First-principles data

K₂VPN₄ in I4̄, tetragonal by DFT (r2SCAN) → hole mass (in the ab plane) 0.92 m_e, hole mass (along c) 1.2 m_e
YIr₂GaSi in P4/nmm, tetragonal by DFT (r2SCAN) → electrons per atom (filled shells, Ga 4p) 2.1, band centre from the Fermi level (filled shells, Ga 4p) -3.98 eV, electrons per atom (filled shells, Si 3p) 2.8, band centre from the Fermi level (filled shells, Si 3p) -4.57 eV
KCaBeF₅ in C2/c, monoclinic by DFT (r2SCAN) → volume 15.2 Å³/atom
InTi3S6 in R-3 by DFT (r2SCAN) → wavelength (dip in reflectance) 400 nm, reflectance (dip in reflectance) 21 %
Zr₃Au₄Sn₄ in I4̄2m, tetragonal by DFT (r2SCAN) → nearest neighbours (Zr–Au) 2.73 Å, nearest neighbours (Au–Sn) 2.75 Å
YbZn₂Sb₂ in P3̄m1, trigonal by r²SCAN+rVV10 → colour CIELAB (L*) 71, colour CIELAB (a*) -2, colour CIELAB (b*) -5, colour CIELAB (C*) 5
Rb₂MnCr₂Se₆ in C2/m, monoclinic by r²SCAN+rVV10 → net moment 0.82 μB/atom
LaMgZn2Ge2 in P-3m1 by DFT (r2SCAN) → energy of formation -0.47 eV/atom
TlCrGe2Br8 in P-3 by r²SCAN+U+rVV10 → electron density of states mass 3.1 m_e, effective density of conduction states at 300 K 1.3e+20 per cm³, distance to the next conduction band of its spin 0.11 eV, distance to the conduction bottom of the other spin 1.10 eV, hole mass 2.7 m_e, hole density of states mass 5.0 m_e
C5H9N5S in P21/c by r²SCAN+rVV10 → mean Bader basin volume (C) 7.3 Å³, mean Bader basin volume (H) 4.1 Å³, mean Bader basin volume (N) 15.6 Å³, mean Bader basin volume (S) 23.5 Å³
CdZnTe₂ in P4̄m2, tetragonal by r²SCAN+rVV10 → theoretical least direct gap with spin-orbit coupling 1.11 eV
Y₂Sc₂Si₂C in I4/mmm, tetragonal by DFT (r2SCAN) → resistivity times mean free path along worst axis 252 ×10⁻¹⁶ Ω m²
RbAg₄Br₇ in Immm, orthorhombic by r²SCAN+rVV10 → wavelength (dip in reflectance) 550 nm, reflectance (dip in reflectance) 0.0 %
RbKTiO₃ in P2₁/m, monoclinic by DFT (r2SCAN) → field gradient Vzz (Rb) -2.03 ×10²¹ V/m², field gradient's asymmetry (Rb) 0.28, quadrupole coupling size (Rb) 6.56 MHz, highest NQR line (Rb) 3.32 MHz, field gradient Vzz (K) -2.47 ×10²¹ V/m², field gradient's asymmetry (K) 0.38
Sr₃In₂N₄ in C2/c, monoclinic by DFT (r2SCAN) → theoretical band gap 1.23 eV
Ca2Au9Ga3 in C222 by DFT (r2SCAN) → plasma frequency 4.05 eV, rms Fermi velocity 6.45 ×10⁵ m/s, resistivity times mean free path 21.2 ×10⁻¹⁶ Ω m², lowest plasma frequency 4.00 eV, highest plasma frequency 4.10 eV, resistivity times mean free path along best axis 19.9 ×10⁻¹⁶ Ω m²
RbYMnWO₆ in P2₁, monoclinic by r²SCAN+U → mean electron mass 7.10 m_e
CaY₄Te₅ in I4/m, tetragonal by r²SCAN+rVV10 → field gradient Vzz (Ca) -0.41 ×10²¹ V/m², field gradient's asymmetry (Ca) 0.00, quadrupole coupling size (Ca) 0.400 MHz, highest NQR line (Ca) 0.086 MHz, field gradient Vzz (Y) -0.45 ×10²¹ V/m², field gradient's asymmetry (Y) 0.02
BaMg₃Zn in P2₁/m, monoclinic by DFT (r2SCAN) → unscreened plasma energy of free electrons 3.70 eV, least unscreened plasma energy over polarisations 3.56 eV, lowest plasmon 9.74 eV, plasmonic quality −ε1/ε2 at 633 nm 0.74, sunlight absorbed by an opaque piece 31 %, daylight through a 10 nm film 28 %
PtGaSb in F4̄3m, cubic by DFT (r2SCAN) → interband ε2 (0.5 eV) 37, interband ε2 (0.75 eV) 27, interband ε2 (1 eV) 25, interband ε2 (1.25 eV) 20, interband ε2 (1.5 eV) 15, interband ε2 (2 eV) 16
Tl₂AgAsCl₆ in I4/m, tetragonal by hybrid DFT (HSE06) → theoretical least direct gap 3.33 eV, theoretical band gap with spin-orbit coupling 2.35 eV, theoretical least direct gap with spin-orbit coupling 3.29 eV
PrOF in R-3m by DFT (r2SCAN) → hole mass (in the ab plane) 1.8 m_e
Zr₆CuC₄ in Cmcm, orthorhombic by DFT (r2SCAN) → plasma frequency 2.20 eV, rms Fermi velocity 2.65 ×10⁵ m/s, resistivity times mean free path 29.8 ×10⁻¹⁶ Ω m², lowest plasma frequency 1.60 eV, highest plasma frequency 2.77 eV, resistivity times mean free path along best axis 19.7 ×10⁻¹⁶ Ω m²
ScIn₂VO₆ in R3, rhombohedral by r²SCAN+U → mean electron mass 0.52 m_e
YScS3 in Pnma by DFT (r2SCAN) → electron density of states mass 2.4 m_e, effective density of conduction states at 300 K 9.4e+19 per cm³, distance to the next conduction band 0.00 eV, hole mass 0.64 m_e, hole density of states mass 0.86 m_e, effective density of valence states at 300 K 2e+19 per cm³
La₈O₅N₃ in R3̄m, rhombohedral by DFT (r2SCAN) → volume 17.6 Å³/atom
Ba₅Y₈Co₄O₂₁ in I4/m, tetragonal by r²SCAN+U → electron mass (in the ab plane) 1.6 m_e, electron mass (along c) 1.8 m_e
alpha-CrPO4-type SrCo₂Fe(PO₄)₃ by r²SCAN+U → elastic constant (C44) 48.0 GPa, elastic constant (C55) 62.6 GPa, elastic constant (C66) 52.6 GPa
Ni₃Ti₂Te₃O₁₆ in Cm, monoclinic by r²SCAN+U → mean Bader charge (Ni) 1.36 e, mean Bader charge (Ti) 2.31 e, mean Bader charge (Te) 3.35 e, mean Bader charge (O) -1.17 e
La₂Ga₂Sn in P4/mbm, tetragonal by DFT (r2SCAN) → electrons per atom (filled shells, Ga 4p) 2.1, band centre from the Fermi level (filled shells, Ga 4p) -2.13 eV, electrons per atom (filled shells, Sn 5s) 1.3, band centre from the Fermi level (filled shells, Sn 5s) -7.42 eV, electrons per atom (filled shells, Sn 5p) 2.6, band centre from the Fermi level (filled shells, Sn 5p) -2.45 eV
AgHf2TeO8 in Cmmm by DFT (r2SCAN) (remark: elastically unstable) → elastic constant (C11) 383 GPa, elastic constant (C12) 25.7 GPa, elastic constant (C13) 148 GPa, elastic constant (C22) 445 GPa, elastic constant (C23) 135 GPa, elastic constant (C33) 374 GPa
HgGeF₃ in P1̄, triclinic by r²SCAN with spin–orbit coupling → valence spin splitting 0.00 meV, valence spin splitting coefficient α 0.00 eV Å, conduction spin splitting 0.00 meV, conduction spin splitting coefficient α 0.00 eV Å